Formula & Symmetry & Method & Computed VBM–CBM gap [eV] \\
\hline
tetragonal Ag$_2$ZnSnS$_4$ & P$\bar{4}$2c & DFT-HSE06 & 1.51 \\